Computed values

With r²SCAN with HSE06 band edges, we obtain for the largely disordered Ni₃Zr/a-HfO₂ interface, with 7 interfacial O atoms per nm² (remark: a learned potential made the glass; doubtful) a p-type Schottky barrier height of 3.935 eV.

Calculations on the a-Mg₀.₆Ti₀.₄O₁.₄/GaAs interface with r2SCAN meta-GGA (remark: a learned potential made the glass; this method failed its lab check) yield a ρ (insulator) of 3.265 g cm⁻³ and an insulator's high-frequency relative permittivity ε_∞ of 3.624.

With r²SCAN+rVV10, we obtain for a film of InP (110) [F-43m] on InS (010) [Pnnm] a work per unit area to separate the interface into two free surfaces of 0.99 J m⁻², a shortest distance across the interface of 2.47 angstrom and an interfacial dipole shift of -1.25 eV.

With r²SCAN+rVV10, we obtain for a film of Nb (110) [Im-3m] on MgNb₂O₆ (100) [Pbcn] (remark: this method failed a lab check: work of separation) a work per unit area to separate the interface into two free surfaces of 2.57 J m⁻².

Calculations on Ba₂TiO₄ (010) [P2₁/c] with an YAg (110) [Pm-3m] overlayer with r²SCAN+rVV10 with HSE06 band edges (remark: this method failed a lab check: a barrier's change between two metals on one substrate) yield an n-type Schottky barrier height of 1.79 eV and a p-type Schottky barrier height of 3.97 eV.

With r²SCAN+rVV10, we obtain for the La (111)/Ta-terminated TaN (10−11) (tungsten carbide type) interface (remark: this method failed its lab check) a reversible work per unit area to separate the interface into two free surfaces of 2.91 J m⁻², an interfacial work of adhesion (bounded above by 2γ of the metal) of 1.70 J m⁻² and a contact angle θ of 0 °.

Calculations on the LaSi₂/ZnTe (001) metal-semiconductor junction with r2SCAN meta-GGA yield an interface energy of -0.59 J m⁻².

Calculations on Au(001) on WO3(010) (monoclinic tungsten trioxide structure) with r²SCAN+rVV10 with HSE06 band edges yield an n-type Schottky barrier height of 0.24 eV.

Calculations on a Sr₄P₂O (001) [I4/mmm]/CaO (100) [Fm-3m] heterostructure with r²SCAN+rVV10 with HSE06 band edges yield a valence-band offset (film minus the substrate) of 2.49 eV and a conduction-band offset (film minus the substrate) of -0.91 eV.

Calculations on the Pd (001)/SrO-terminated cubic perovskite-type SrTiO₃ (001) interface with r²SCAN+rVV10 yield an interface spacing of 2.38 angstrom.

With r²SCAN+rVV10, we obtain for a film of CaF₂ (111) [Fm-3m] on GeTe (11-20) [R3m] a work per unit area to separate the interface into two free surfaces of 0.26 J m⁻², a shortest distance across the interface of 2.09 angstrom and an interfacial dipole shift of -0.55 eV.

With r²SCAN+rVV10 with HSE06 band edges, we obtain for a GeO₂ (101) [P4₂/mnm]/B₆O (10-11) [R-3m] heterostructure a valence-band offset (film minus the substrate) of -2.15 eV and a conduction-band offset (film minus the substrate) of -1.20 eV.

With a dielectric-dependent hybrid+SOC, we obtain for KTaO3/K0.5Na0.5NbO3 on K0.5Na0.5NbO3(001) a valence-band offset (first layer minus the second layer) of -0.207 eV, a theoretical E_g(first layer) of 3.822 eV and a theoretical E_g(second layer) of 3.067 eV.

With r²SCAN+rVV10 with HSE06 band edges, we obtain for B₆O (10-11) [R-3m] with a WSi₂ (101) [I4/mmm] overlayer (remark: this method failed a lab check: a barrier's change between two metals on one substrate) an n-type Schottky barrier height of 1.43 eV and a p-type Schottky barrier height of 1.37 eV.

Calculations on the a-Mg₀.₇La₀.₃O₁.₁₅/GaN interface with r2SCAN meta-GGA (remark: a learned potential made the glass) yield a ρ (insulator) of 4.277 g cm⁻³ and an insulator's high-frequency relative permittivity ε_∞ of 3.380.

Calculations on C2/m TaAs2(20-1) on I4/mmm Sr2ZnN2(110) with r²SCAN+rVV10 (remark: this method failed a lab check: work of separation) yield a work per unit area to separate the interface into two free surfaces of 1.10 J m⁻².